{"compound": "Ag2MgGeSe4", "space_group": "#82", "method": "r2SCAN+rVV10", "static relative permittivity": 9.7}